Simulation summary

[HSE06] baddeleyite (zirconia), oxygen vacancy complexed with a lanthanum atom occupying a zirconium lattice site, charge 0, spin 1/2, on the O site with 3 Zr at a mean 2.09 Å, about C1 symmetry, nucleus: Zr with 6 O at 2.07 to 2.17 Å, 3.6 Å from the atom with the most spin (remark: hardly checked against measurements for such a metal; much of the isotropic part may be the PAW potential's error; the isotropic part is numerically unsure by about 3 MHz; the orbital term is left out, and may be large; the isotropic part lacks core polarization): A(⁹¹Zr) principal value (smallest in magnitude) = -67.5 MHz, intermediate-magnitude principal value of the ⁹¹Zr hyperfine tensor = -75.4 MHz, zirconium-91 principal hyperfine coupling (largest in magnitude) = -110 MHz
[HSE06] ordered Hf₀.₅Zr₀.₅O₂ (Pc, monoclinic), tantalum atom occupying a hafnium lattice site, polar orthorhombic phase, Hf and Zr in alternate (001) planes, charge -1, spin 1, about C1 symmetry, nucleus: Zr with 7 O at 2.05 to 2.33 Å, 3.36 Å from the atom with the most spin (remark: hardly checked against measurements for such a metal; the isotropic part is numerically unsure by about 3 MHz; the isotropic part lacks core polarization): A(⁹¹Zr) principal value (smallest in magnitude) = 2.24 MHz, intermediate-magnitude principal value of the ⁹¹Zr hyperfine tensor = 3.20 MHz, zirconium-91 principal hyperfine coupling (largest in magnitude) = 3.89 MHz